| Formula | Symmetry | System | Functional | Remark | Result |
|---|---|---|---|---|---|
| m-ZrO2 | - | La–H defect pair (La_Zr–H_i), charge +1, spin 1/2, about C1 symmetry, nucleus: Zr with 7 O at 2.01 to 2.37 Å, 2.13 Å from the atom with the most spin | PBEsol on HSE06 geometries | a lower, rearranged state exists; the isotropic part lacks core polarization | ⁹¹Zr anisotropic hyperfine coupling constant b (A∥ = a + 2b) -1.56 MHz |
| free-standing Hf0.5Zr0.5O2 slab (parent phase: polar orthorhombic Pca21, orientation: (111), cation layers: 6) | - | polar axis c, Hf and Zr in alternate planes, with 1 × (OH⁻ added on the positive face and H⁺ added on the negative face), doped with 2 N for O and 1 O vacancy per 45 Å² cell, dopants in the middle layers | r2SCAN on r2SCAN+rVV10 geometries | not checked against measurements | ΔE_sol (reactant NH3, product H2O) 3.154 eV per N |
| a 3-atom Co cluster on β-Si3N4(10-10) with 4.5 NH2 and 4.5 NH per nm² | - | lowest form found, unreacted with the surface | r2SCAN+rVV10 | this method missed its lab check; may include a change of the surface itself; an atom lies within the surface; the flat form isn't level | E_b = [n E_adatom/slab − E_cluster/slab − (n − 1) E_slab]/n 1.05 eV; detachment energy of one atom to an isolated adatom 1.75 eV; E_b/n relative to isolated gas-phase atoms (positive = bound) 2.43 eV |
| gaseous ScH(OMe)2 | - | name: hydridodimethoxoscandium | G0W0@ωB97X-D3(BJ)//ωB97X-D3(BJ) | not checked against measurements | vertical ionization energy from occupied level 1 (counted from the HOMO, degenerate levels as one) 9.4 eV; vertical ionization energy from occupied level 2 (counted from the HOMO, degenerate levels as one) 10.6 eV; vertical ionization energy from occupied level 3 (counted from the HOMO, degenerate levels as one) 10.8 eV; vertical ionization energy from occupied level 4 (counted from the HOMO, degenerate levels as one) 14.9 eV; vertical ionization energy from occupied level 5 (counted from the HOMO, degenerate levels as one) 15.4 eV; vertical ionization energy from occupied level 6 (counted from the HOMO, degenerate levels as one) 15.4 eV |
| amorphous gallium-zinc oxide (5:1 Ga:Zn) | - | Ga atom (bonded to 4 O; 3.31 Å from the defect) at interstitial H (charge -1; as H on metal; nearest metals Ga at 1.7 Å, Zn at 1.7 Å, Ga at 3.0 Å, Ga at 3.1 Å and Ga at 3.2 Å) | r²SCAN | not checked against measurements; a learned potential made the glass; usually not the lowest form at this charge; includes a lasting rearrangement of the glass; without the cell's charged background, about 0.2 eV higher per unit of positive charge; with the core hole its sign may differ | initial-state Ga 1s binding energy relative to the average for gallium in the defect-free film -0.07 eV; defect-induced initial-state shift in the Ga 1s binding energy of the same atom -0.25 eV |
| MnCl2(10-14) | - | reaction Mn* + 2 Cl* + 2 HI(g) → Mn vacancy + MnI2(g) + 2 HCl(g) at a top Mn atom (originally bonded to 5 Cl), 1.58 nm² cell | rev-vdW-DF2//r2SCAN+rVV10 | r2SCAN+rVV10 missed its lab check on which materials etch | ΔE_overall per atom removed 2.13 eV |
| zinc-blende ZnTe | - | Ge-for-Te substitution (Ge_Te), in the q = -2 charge state | r²SCAN | - | distance of the germanium atom from its nominal lattice position 0.01 Å |
| m-HfO2 | - | Ba–Ti defect pair (Ba_Hf–Ti_Hf), charge -1, spin 1/2, about C1 symmetry, nucleus: O with 3 Hf at 2.05 to 2.11 Å, 2.59 Å from the atom with the most spin | HSE | this charge is never the stable one | p-orbital spin population in the atom's PAW sphere 0.024 electrons |
| the aqueous cleavage of the Si-N bond of Si(NHSiH3)(NH2)2-NH2 (a cluster model of silicon nitride) by OH⁻ with N(CH3)4⁺ | - | 3 further explicit waters, etchant at 1 mol/L, its parts already together, associative path | PBE0-D3(BJ)/SMD//B3LYP-D4 | this method missed its lab check; the change with temperature is unreliable; ωB97M-V's Si-N barriers are far below those from measured etch rates | log10 of the Eyring rate constant per bond (s⁻¹) at 80 °C and 1 M preassociated etchant 1.2 |
| amorphous gallium-zinc oxide (1:1 Ga:Zn) | - | Zn atom (bonded to 4 O; 3.93 Å from the defect) at an O vacancy holding one H (charge -1; as H on metal; the missing O was bonded to 2 Ga and 1 Zn; nearest metals Zn at 1.7 Å, Ga at 1.7 Å, Ga at 2.1 Å, Zn at 3.4 Å and Ga at 3.5 Å) | LAK on r2SCAN geometries | such values missed their lab check; a learned potential made the glass; metals trap two of the electrons | QCC C_Q for Zn-67 -12.3 MHz |
| perovskite superlattice with SrTiO3 and CaTiO3 layered parallel to the (110) plane | - | 2/2 cation-plane stacking, stress-free, P-1, pseudocubic a ≤ b | r2SCAN+rVV10 | this method missed its lab check; omits the quantum motion that keeps real SrTiO3 non-polar | soft-mode frequency along the a axis 68 1/cm; soft-mode frequency (E ∥ b) 57 1/cm; soft-mode wavenumber along c 84 1/cm; soft-mode dielectric strength normalised to the sum over all polar phonons (E ∥ a) 0.90; soft-mode fraction of the ionic dielectric constant along b 0.95; relative contribution of the soft mode to the lattice dielectric constant along c 0.43 |
| bare rutile TiO2(110) | - | Si atom (in Cl3Si; bonded to 3 Cl, and to O of the surface) of the adsorbed product of the step Si2Cl6 → SiCl3* + SiCl3* (SiCl3 = trichlorosilyl), coverage 0.87 per nm² | r2SCAN on r2SCAN+rVV10 geometries | the product may have lower forms | ground-state Bader charge of Si 2.98 e; final-state Bader charge of Si, including the core-hole charge 2.61 e; number of electrons gained by the adsorbate on core-hole formation from Bader analysis, which overestimates the charge transfer 0.32 |
| gaseous ZrCl(NH2)2 | - | name: diamidochlorozirconium | binary-encounter-Bethe (BEB) theory on G0W0 levels//ωB97X-D3(BJ) | not checked against measurements | total electron-impact ionization cross section at 8 eV 0.306 Å²; total electron-impact ionization cross section at 10 eV 0.692 Å²; total electron-impact ionization cross section at 12 eV 1.57 Å²; total electron-impact ionization cross section at 15 eV 3.72 Å²; total electron-impact ionization cross section at 20 eV 7.01 Å²; total electron-impact ionization cross section at 30 eV 11.1 Å² |
| wurtzite ZnO | P63mc | In on Zn's site next to N on O's site, charge +1, spin 1/2, about C1 symmetry, nucleus: O with 4 Zn at 1.96 to 2.05 Å, 3.19 Å from the atom with the most spin | HSE | - | ¹⁷O isotropic hyperfine coupling constant -7.65 MHz; axial component of the ¹⁷O hyperfine tensor, (A∥ − A_iso)/2 -7.79 MHz; ¹⁷O quadrupole coupling constant -0.86 MHz; electric field gradient asymmetry parameter 0.14; local spin population from Voronoi analysis 0.043 electrons; l = 0 projected spin population in the atom's PAW sphere 0.001 electrons |
| bare Ir(111) | - | O atom (in C4H10AlO; bonded to C and Al, and to Ir of the surface) of the adsorbed product of the step AlMe2(OiPr) → AlMe(OiPr)* + Me*, coverage 0.98 per nm² | r2SCAN ΔSCF on r2SCAN+rVV10 geometries | its lab check passed, but had no case like this; the product may have lower forms | O 1s core-level binding energy (CLBE, Fermi-level reference, aligned to one measured peak) 530.94 eV |
| aqueous SiF3-OSi(OH)3 + H3PO4 reaction (Si–O cleavage, SiO2 cluster model) | - | 2 additional explicit water molecules, 1 M etchant, associative mechanism | ωB97M-V/C-PCM//B3LYP-D4 | this method missed its lab check | ΔG(INT3, adduct) vs. separated reactants at 25 °C 32.2 kJ/mol; relative Gibbs energy of the post-reaction complex (25 °C, separated reactants as zero) 32.9 kJ/mol |
| Cl adatom defect in free-standing monolayer SnO | - | - | HSE | not checked against measurements | formation energy of the neutral defect relative to gas-phase Cl2 -0.53 eV |
| pristine Rh(111) | - | Si atom (bonded to 4 Br) of intact adsorbed SiBr4, surface concentration Γ = 1.01 nm⁻² | r2SCAN ΔSCF on r2SCAN+rVV10 geometries | not checked against measurements; at best metastable, as a reacted form is lower | shift in Si 2p3/2 core ionisation energy (binding energy plus adsorbate-free surface work function) relative to silicon attached to 4 Br in SiBr4 gas -2.34 eV; silicon 2p3/2 chemical shift (initial-state part, relative to silicon bonded to 4 Br in SiBr4 vapour, after adding the work function of the surface without adsorbates) 0.99 eV; final-state (FS) term of the Si 2p3/2 CLS (ref. Si bound to 4 Br in SiBr4 gas, adsorbate-free surface WF added) -3.33 eV |
| Al2La | Fd-3m | randomly placed La vacancies, concentration 18% on the lanthanum sublattice, 5.9 per 100 sites overall | GGA-PBEsol | - | d_min(La–La) 3.38 Å; closest La···Al contact 3.15 Å; d_min(Al–Al) 2.73 Å |
| Ta | Im-3m | randomly placed Ru atoms on Ta sites, 12.0 per 100 lattice sites, atoms at rest, averaged over directions | PBEsol + Kubo-Greenwood | - | electrical resistivity in the T → 0 limit 19.0 μΩ·cm; residual electrical resistivity normalized by defect concentration 1.6 μΩ cm per % of sites |
| MoSi2 | I4/mmm | antisite disorder, LRO parameter η = 0.90 (η = 1 perfectly ordered, η = 0 random), spins initialized parallel | GGA-PBEsol | relaxed without spin | d_min(Mo–Mo) 2.44 Å; closest Mo···Si contact 2.37 Å; d_min(Si–Si) 2.34 Å |
| AlN(0001), with three F for every four top Al atoms | - | surface Al atom (bonded to 3 N, and to O of the adsorbate; 1.9 Å below the adsorbate-free surface's top heavy atom; one of 2 alike) beside intact adsorbed acetic acid, coverage 1.00 per nm² | PBEsol ΔSCF on r2SCAN+rVV10 geometries | its lab check passed, but had no case like this; the slab has an unscreened polarization field; the slab's own field lowers the top's lines by roughly 0.55 eV against the substrate's; a bond of the surface opens | Al 2p3/2 BE shift from the substrate signal 0.40 eV |
| gas-phase dissociative ionization e⁻ + SbCl2(NEtMe) → SbCl2⁺ + NEtMe + 2 e⁻ | - | - | PBE0-D3(BJ)//ωB97X-D3(BJ) | not checked against measurements | minimum energy thermochemically required for the reaction at 0 K 10.61 eV |
| cubic Sc2O3 | - | Ge interstitial (Ge_i), at the global minimum of its migration energy profile | r²SCAN | not checked against measurements | relaxation volume ΔV_rel of the 0 charge state 15.6 Å³ |
| Si2H6(ads) → 2 SiH3(ads) on Ru(10-15) with 5.9 preadsorbed Si atoms per nm² | - | simulation cell of 1.35 nm² in the surface plane | RPBE//rev-vdW-DF2 | - | reverse reaction barrier with respect to separately adsorbed products 1.70 eV; TS energy vs. gas-phase reactant -1.91 eV |
| Mo(110)-(2×1) with 0.5 ML of O in threefold hollow sites | - | surface Mo atom (bonded to O and 10 Mo, and to O of the adsorbate; 1.1 Å below the adsorbate-free surface's top heavy atom) beside reacted BuPO3H2 (split into C4H10O3P (on Mo) and H (on O)), surface concentration Γ = 0.55 nm⁻² | r2SCAN ΔSCF on r2SCAN+rVV10 geometries | its lab check passed, but had no case like this; other products may be lower | Mo 3d5/2 core-level binding energy (CLBE, Fermi-level reference, aligned to one measured peak) 228.24 eV; Mo 3d5/2 BE shift from the substrate signal 0.34 eV; Mo 3d5/2 BE shift from the substrate line (initial-state part only) 0.47 eV; final-state contribution to the Mo 3d5/2 core-level shift relative to the substrate peak -0.13 eV |
| the reaction SiH3Cl* → SiH3* + Cl* on Si-terminated MnP-type RhSi(011) (axes b < a < c) precovered with 10.1 F per nm² | - | 1.58 nm² cell | rev-vdW-DF2 | this method missed its lab check on clean surfaces' barriers; the layer has a lower arrangement that the search missed; the barrier may be too high, as the path starts above the reactants' lowest state; the surface itself rearranges; counts from the reactant's rearranged layer; the top may be too high, as its layer is in a higher form than the reactant's; may include a further rebuilding of the surface; a lower path, on which other bonds change too, may exist; DFT didn't follow the whole path | TS energy vs. gas-phase reactant 2.86 eV |
| amorphous indium-zinc oxide (1:5 In:Zn) | - | Zn atom (bonded to 4 O; to 3 O without the defect; 3.94 Å from the defect) at two interstitial H from a split H2 (charge 0; as one H on metal and a hydroxyl; the metals nearest to either H are Zn at 1.7 Å, Zn at 1.7 Å, Zn at 2.3 Å, Zn at 2.4 Å and Zn at 2.6 Å) | LAK on r2SCAN geometries | such values missed their lab check; a learned potential made the glass | QCC C_Q for Zn-67 32.5 MHz |
| amorphous indium-zinc oxide (1:3 In:Zn) | - | O atom (of a hydroxyl; neighbours Zn at 2.07 Å (which has 4 O), In at 2.22 Å (6 O), In at 2.35 Å (6 O); H at 0.974 Å; 0.97 Å from the defect) at interstitial H (charge +1; as a hydroxyl; nearest metals Zn at 2.4 Å, In at 2.5 Å, Zn at 2.5 Å, In at 2.6 Å and Zn at 3.0 Å) | r2SCAN with half a core hole | such values missed their lab check; a learned potential made the glass | ΔE_onset (O K-edge XAS, relative to the same atom without the defect) 2.26 eV; centre-of-gravity shift of the O K-edge absorption spectrum with respect to the same atom in the defect-free cell 1.34 eV |
| RuTi | Pm-3m | vacancy-mediated migration of Nb, substitutional on the Ti site, paired with V_Ti | optB86b-vdW on r2SCAN geometries | not checked against measurements | E_b(solute–vacancy), with E_b > 0 for attraction 0.16 eV |
| ZB GaAs | - | Se–H defect pair (Se_As–H_i), total spin moment of 0 μB in the +2 charge state and 1 μB in the +1 charge state, with a metastable structure in the +1 charge state | r²SCAN | one charge is never the lowest (negative U); the pair isn't bound at some charges; such energies were too low in their lab check | Franck-Condon photoionization energy for electron release from charge +1 0.59 eV; vertical PL energy, valence band hole captured by the defect at q = +1 0.37 eV |
| the reaction Ir(PF3)* → Ir* + PF3* on Si-terminated IrSi(011) (axes b < a < c) precovered with 16.5 Si per nm² | - | 1.57 nm² cell | rev-vdW-DF2 | this method missed its lab check on clean surfaces' barriers; the surface itself rearranges; only an estimate, as no saddle converged | reverse reaction barrier with respect to separately adsorbed products 0.40 eV |